Simulation summary

1. In2MoS2 (indium molybdenum sulfide) in P3m1: r2SCAN+rVV10 ρ_calc 6.09 g/cm³, decomposition energy (negative if stable) 28 meV per atom, cohesive energy 4.06 eV per atom, DOS at the Fermi level 0.20 per eV per atom
2. Zr2BN in R-3m: PBEsol PBEsol temperature derivative of pressure at constant volume and 300 K 3.51 MPa/K
3. NaTaO3 (sodium tantalum oxide) in Fd-3m: r2SCAN ρ_calc 5.94 g/cm³, decomposition energy (negative if stable) 107 meV per atom, cohesive energy 6.30 eV per atom [measured: NaTaO3 (perovskite type, Pnma): density 7.119 g/cm³ (X-ray cell volume)]
4. BaCd3In2 in P6/mmm, wavelength: 633, thickness: 10: PBE CIE 1976 a,b chroma 1, planar-surface αs 26 %, visible light transmission (VLT) at 10 nm film thickness 24 %, hyperbolic bandwidth 0.00 eV, reflectance contrast between polarisations at 633 nm 17 points